formula, space group, case, functional, remark, result
gas-phase dissociation MoOCl(OiPr) → MoO(OiPr) + Cl, -, -, B2GP-PLYP-D3(BJ)//ωB97X-D3(BJ), not checked against measurements, bond dissociation energy D_0 4.39 eV
NO adsorbed on Si-terminated C54-TiSi2(111), -, -, rev-vdW-DF2, this method missed its lab check on binding energies, adsorption free energy in the harmonic approximation at 200 °C and 10 Pa -1.39 eV; adsorption free energy in the harmonic approximation at 300 °C and 10 Pa -1.13 eV; adsorption free energy in the harmonic approximation at 400 °C and 10 Pa -0.87 eV
gas-phase reaction Zr(NMe2)3(iPr-amd) → Zr(NMe2)3 + iPr-amd, -, "iPr-amd: N,N'-diisopropylacetamidinato", ωB97M-V//PBE0-D3(BJ), not checked against measurements, BDE at 298 K 461.6 kJ/mol; Gibbs free energy change of the reaction at 298 K and 1 bar 396 kJ/mol; Gibbs free energy change of the reaction at 500 K and 1 bar 350 kJ/mol; Gibbs free energy change of the reaction at 700 K and 1 bar 305 kJ/mol
TiCl4 adsorbate on a hydroxylated In2O3(111) surface (bixbyite structure) with a bridging OH coverage of 3.4 per nm², -, "coverage 0.56 per nm², intact", RPA@PBEsol//r²SCAN+rVV10, not checked against measurements; a bond of the surface opens, adsorption energy E_ads (negative = exothermic) -2.58 eV
XeF2 on the AlN(0001) surface with 3/4 ML NH2 and 1/4 ML NH3 on the top Al atoms, -, "coverage 1.00 per nm², intact", HSE06-D3//r²SCAN+rVV10, "not checked against measurements; the slab has an unscreened polarization field; at best metastable, as a reacted form is lower in r2SCAN+rVV10", adsorption energy E_ads (negative = exothermic) -0.32 eV
monoclinic HfZrO4, Pc, "oxygen vacancy, polar orthorhombic phase, Hf and Zr in alternate (001) planes, charge 0, on the O site with 2 Hf at 2.12 to 2.24 Å and 2 Zr at 2.15 to 2.26 Å, atom: O with 2 Hf at 2.10 to 2.17 Å and 2 Zr at 2.17 to 2.33 Å, 2.4 Å from the defect", HSE06 ΔSCF on r²SCAN geometries, such values missed their lab check, ΔEB(O 1s) relative to the same site in the perfect lattice 0.08 eV; O 1s XPS chemical shift vs. the mean of all oxygen sites in the defect-free crystal 0.33 eV
amorphous InGaZnO4 of low density (5.53 g/cm³), -, "Ga atom (bonded to 4 O; 3.64 Å from the defect) at interstitial H (charge -1; as H on metal; nearest metals Zn at 1.7 Å, In at 1.9 Å, Ga at 3.1 Å, Ga at 3.4 Å and Zn at 3.4 Å)", LAK on r²SCAN geometries, such values missed their lab check; a learned potential made the glass; usually not the lowest form at this charge, C_Q(⁷¹Ga) 15.3 MHz
cubic CoAl, Pm-3m, "self-supporting film (orientation (110), thickness 1.2 nm), 6 atomic layers, with 8.9 Cl atoms/nm² adsorbed in an ordered layer on the top face, 300 K, current along [1-10]", r²SCAN on rescaled PBEsol geometries, not checked against measurements; the adsorbed atoms are so close that they probably repel and overlap, "width-normalized ballistic conductance 5.26 G₀/nm; ballistic conductance normalised to cross-sectional area 0.340 ×10¹⁵ S/m²; specific ballistic conductance (G/A) divided by its bulk value 0.897; conductivity ratio σ/σ_bulk assuming equal, constant relaxation times 0.498; ballistic conductance normalized to the clean-film value in the same crystallographic direction 0.801"
amorphous HfO2 with 6.7 OH per nm², -, "reaction O-H* + SiMe3(NMe2) → O-SiMe3* + HNMe2 (SiMe3(NMe2) = (dimethylamino)trimethylsilane), 1.19 nm² cell, gas at 10 Pa", transition-state theory on rev-vdW-DF2//r²SCAN+rVV10, not checked against measurements; one patch of a glass that a learned potential made; other bonds change too, activation energy from the local Arrhenius slope for gaseous product desorption at 250 °C 0.46 eV; log10 k in s⁻¹ for the product desorption step at 250 °C 12.3
clean (0001) facet of Ru, -, "reaction TiCl4 → TiCl3* + Cl* at a full inhibitor layer of acetylacetone (enol) (bound by Hacac → C5H7O2* + ½ H2; 2.5 per nm²), less one molecule per cell,, 1.57 nm² cell", r²SCAN+rVV10, not checked against measurements; other bonds change too, "reaction energy with the products still adsorbed, referenced to the separated reactants -2.24 eV"
"otherwise H-covered Si0.5Ge0.5(001)-2×1, strained to the lattice of Si (−2.0%)", -, "reaction SiH2Cl2(g) → SiH2Cl* + Cl* (dissociative adsorption; SiH2Cl goes to the Ge atom and Cl to the Si atom) at the two atoms of one dimer (bare Si and bare Ge), 2.36 nm² cell", transition-state theory on rev-vdW-DF2//r²SCAN+rVV10, r2SCAN+rVV10 missed its lab check on barriers; a barrierless path may exist; one random arrangement of the alloy, log10 of the rate coefficient in s⁻¹ for crossing the barrier out of the adsorbed state at 800 °C 10.5; log10 of the rate coefficient in s⁻¹ for crossing the barrier out of the adsorbed state at 1000 °C 10.7
cubic BAs, -, "tin-for-boron substitution, charge +1, no free-carrier scattering, 1e20 defects/cm³", HSE06 (partly with r²SCAN force constants) + T-matrix and Boltzmann transport, "the same calculation in r2SCAN missed its lab check on dopants that give free carriers; from a small supercell, whose images affect the defect strongly", lattice thermal conductivity at 300 K with defect scattering from the mass difference only 155 W m⁻¹ K⁻¹; phonon thermal conductivity at 300 K with defect-induced force-constant changes but no mass difference 202 W m⁻¹ K⁻¹
tetragonal rutile SnO2, -, "iron-for-tin substitution, charge 0, spin 2, about D2h symmetry, nucleus: O with 1 Fe at 1.91 Å and 2 Sn at 2.11 to 2.12 Å, 1.91 Å from the atom with the most spin, mean of 4 alike", r²SCAN on HSE06 geometries, -, eQV_zz/h at the ¹⁷O nucleus 6.65 MHz; ∫(ρ↑ − ρ↓) dV over the atom's Voronoi cell 0.036 electrons
a-TiC, -, melt-quenched, PBEsol, some light atoms bonded to each other; not fully relaxed; a learned potential made the glass, N(EF) 0.44 states/(eV atom); energy above the Fm-3m crystal 0.481 eV/atom
amorphous Si3N4 with 4.3 F and 4.3 NH per nm², -, "band of the bend of NH bonded to two Si (the lower in wavenumber of 2 such; one mode per cell), 1.2 nm² cell", PBEsol, "not checked against measurements; one small patch, and a learned potential made the glass; rough, from few k-points", in-plane IR intensity per cell (x + y) 140 km/mol
clean NiAl(110) surface, -, "surface Al atom (bonded to 6 Ni and 4 Al, and to Br of the adsorbate; level with the adsorbate-free surface's top heavy atom) beside reacted HBr (split into Br (on Al and Ni) and H (on Ni)), coverage 1.08 per nm²", r²SCAN on r²SCAN+rVV10 geometries, other products may be lower, "initial-state Bader charge of Al (no core hole) 1.67 e; Bader charge on core-ionised Al, counting the hole's positive charge 0.17 e"